Calculated properties

A neutral Cu antisite on the Si site (CuSi) (3-fold site) in Cu4La2CaSi4 (Immm, orthorhombic) (33-atom cell) was studied in r2SCAN+SOC, where its N(E) within ~0.4 eV of EF equals 0.434 states/eV per atom.

Mn incorporated on the Cr sublattice (MnCr) in Ir2FeCr (Pmm2, orthorhombic) (1 in 8) was studied in r²SCAN (remark: doubtful), where its N(E) within ~0.4 eV of EF equals 0.744 states/eV per atom, its spin polarization ratio near the Fermi energy equals -13.93 %, its total spin moment ms of the cell equals 13.71 Bohr magnetons and its largest local spin magnetic moment μ_spin equals 3.506 Bohr magnetons.

Ba7ZrCa4Au4 (Fmm2) (close pair) was studied in r²SCAN, where its N(E) within ~0.4 eV of EF equals 0.978 states/eV per atom.

Within r²SCAN, a neutral Pt vacancy (VPt) (site 2 of 3) in AlGa3Pt4Ca2 (P-4m2, tetragonal) (30-atom cell) is found to have a N(E) within ~0.4 eV of EF of 0.431 states/eV per atom.